First-principles data

formula; space group; case; theory; remark; result
Ba₂InO₆Os; Fm3̄m; Rb substitutional on Ba, 1-in-6 replacement; PBEsol; not the ground state; "total magnetic moment per cell 8 μB; highest spin moment of any atom 1.340 μB"
Li₇O₆Ta; R3; Si substitutional on Li (site 3 of 3), Si doping level: 3.57%; MVS; -; total magnetic moment per cell 1 μB
barium iron tantalate; Fm3̄m; neutral vacancy on the Ta sublattice, 40-site supercell; r2SCAN; not the ground state; "total magnetic moment per cell 15 μB; highest spin moment of any atom 3.809 μB"
Cl₅CoTl₃; I4/mcm; Rb substitutional on Tl (8-fold site), 1-in-12 replacement; r2SCAN; -; "total magnetic moment per cell 12 μB; highest spin moment of any atom 2.532 μB"
O₈SiTi₃; P2/m; Bi substitutional on Si, 1-in-4 replacement; PBEsol; -; "total magnetic moment per cell 0.999 μB; highest spin moment of any atom 0.141 μB"
O₅PVZn; C2/c; neutral antisite P on the vanadium sublattice, 32-site supercell; HISS; -; "total magnetic moment per cell 6 μB; highest spin moment of any atom 1.641 μB"
BeTe₂Zn; I4̄2d; Ga substitutional on Zn, 1-in-8 replacement; HSE06; doubtful; "total magnetic moment per cell 0.500 μB; highest spin moment of any atom 0.136 μB"
α-lead dioxide; -; Mg substitutional on Pb, Mg doping level: 12.5%; LAK; -; "total magnetic moment per cell 2.03 μB; highest spin moment of any atom 0.456 μB"
Sc2InAl5N8; Pm; neutral Al vacancy (site 2 of 5), 32-atom cell; BLYP; -; "total magnetic moment per cell 3 μB; highest spin moment of any atom 0.741 μB"
lanthanum diselenide; Pma2; As substitutional on Se (site 4 of 4), 1-in-16 replacement; r2SCAN; doubtful; "total magnetic moment per cell 0.333 μB; highest spin moment of any atom 0.054 μB"
Ca₂LaO₆Ru; R3̄; Co substitutional on Ru, 1-in-4 replacement; mBEEF; doubtful: the moment doesn't fit the electron count, so bands are partly filled on this k-mesh; "total magnetic moment per cell 10.47 μB; highest spin moment of any atom 2.046 μB"
α-sodium metavanadate; -; N substitutional on O (2-fold site), 1-in-24 replacement; r2SCAN; -; "total magnetic moment per cell 1 μB; highest spin moment of any atom 0.629 μB"
beta-silicon nitride; -; Al substitutional on Si, 1-in-12 replacement; HSE03; doubtful; "total magnetic moment per cell 0.500 μB; highest spin moment of any atom 0.231 μB"
chalcopyrite silver gallium selenide; I4̄2d; Ir substitutional on Ag, 1-in-8 replacement; r2SCAN+rVV10; doubtful: the moment doesn't fit the electron count, so bands are partly filled on this k-mesh; "total magnetic moment per cell 1.292 μB; highest spin moment of any atom 0.706 μB"
ordered Cs₀.₅Rb₀.₅Li₂Sb; Pmm2; neutral vacancy on the Rb sublattice, 32-site supercell; r2SCAN; doubtful; "total magnetic moment per cell 0.500 μB; highest spin moment of any atom 0.046 μB"
potassium niobate; P4mm; Ni substitutional on Nb, Ni doping level: 25%; LAK; -; "total magnetic moment per cell 1 μB; highest spin moment of any atom 0.118 μB"
C₄Hf₂SiZr; P3m1; In substitutional on Si, 1-in-4 replacement; MS1; -; "total magnetic moment per cell 0.994 μB; highest spin moment of any atom 0.160 μB"
palmierite-type strontium orthovanadate; -; Sc substitutional on Sr (6-fold site), 1-in-12 replacement; PBEsol; -; "total magnetic moment per cell 1 μB; highest spin moment of any atom 0.104 μB"
P₂S₁₅Se₁₃Sn₁₂Ti₃; Cm; pair in the far arrangement; r2SCAN+D3(BJ)-ATM; doubtful: the moment doesn't fit the electron count, so bands are partly filled on this k-mesh; "total magnetic moment per cell 0.750 μB; highest spin moment of any atom 0.124 μB"
Mg₃Nb₆O₁₁; P3̄m1; Se substitutional on Mg (6-fold site), 1-in-6 replacement; r2SCAN; -; "total magnetic moment per cell 2 μB; highest spin moment of any atom 0.122 μB"
lutetium pyrosilicate; C2/m; Rh substitutional on Si, Rh doping level: 16.7%; r2SCAN; -; "total magnetic moment per cell 1 μB; highest spin moment of any atom 0.502 μB"
MnN₄PZn₂; Fmm2; Al substitutional on Zn, 1-in-8 replacement; HSE06; doubtful; "total magnetic moment per cell 0.000 μB; highest spin moment of any atom 4.124 μB"
wurtzite zinc telluride; P6₃mc; Hf substitutional on Zn, 1-in-18 replacement; r2SCAN+D3(BJ); -; "total magnetic moment per cell 2 μB; highest spin moment of any atom 1.007 μB"
Cs₄Fe₂O₅; C2/c; Mg substitutional on Fe, 1-in-8 replacement; r2SCAN; not the ground state; "total magnetic moment per cell 34 μB; highest spin moment of any atom 3.732 μB"
CaMgO₈S₂; P3̄m1; Cu substitutional on Mg, 1-in-6 replacement; r2SCAN+rVV10; -; "total magnetic moment per cell 1 μB; highest spin moment of any atom 0.744 μB"
AlB5N6; P3m1; Si substituting for B (site 3 of 5), 20% Si; LDA; doubtful; "total magnetic moment per cell 0.091 μB; highest spin moment of any atom 0.071 μB"
HK₃OS₄W; Pmn2₁; I substitutional on S (site 2 of 3), 1-in-16 replacement; MS-B86bl; -; "total magnetic moment per cell 1 μB; highest spin moment of any atom 0.546 μB"
β-germanium nitride; -; Re substitutional on Ge, 1-in-18 replacement; r2SCAN; -; total magnetic moment per cell 1 μB
Bi₂O₆SrZr; R3; Ge substitutional on Bi (site 2 of 2), 1-in-8 replacement; PBEsol; -; "total magnetic moment per cell 1 μB; highest spin moment of any atom 0.155 μB"
Ru5NiAl6; P4/mmm; Fe substituting for Ru (site 3 of 3), 1 in 20; r2SCAN+rVV10; doubtful; total magnetic moment per cell 2.893 μB
ferroelectric RDP (rubidium dihydrogen phosphate); -; N substitutional on O (next to 1 H and 1 P), 1-in-16 replacement; mTASK; -; "total magnetic moment per cell 0.998 μB; highest spin moment of any atom 0.657 μB"
Zr6O11; Pmm2; Nb substituting for Zr (site 3 of 6), 8.33% Nb; PBEsol; -; "total magnetic moment per cell 0.981 μB; highest spin moment of any atom 0.484 μB"